{"formula": "wurtzite AlN", "sg": "P63mc", "case": "interstitial N, charge +1, spin 1, about Cs symmetry, nucleus: Al with 4 N at 1.84 to 1.90 Å, 1.9 Å from the atom with the most spin", "xc": "HSE06", "quadrupole coupling eQVzz/h of ²⁷Al [MHz]": 13.0, "field-gradient asymmetry η": 0.40, "net spin on the atom (in its Voronoi cell) [electrons]": 0.028, "net s spin on the atom (in its PAW sphere) [electrons]": 0.005, "net p spin on the atom (in its PAW sphere) [electrons]": 0.013, "net d spin on the atom (in its PAW sphere) [electrons]": 0.010}
{"formula": "α-aluminum oxide", "sg": "R3̄c", "case": "Va(O), charge -1, spin 1/2, about C1 symmetry, nucleus: Al with 5 O at 1.89 to 2.04 Å, with the most spin", "xc": "PBEsol on HSE06 geometries", "remark": "this charge is never the stable one", "quadrupole coupling eQVzz/h of ²⁷Al [MHz]": -7.84, "net spin on the atom (in its Voronoi cell) [electrons]": 0.221}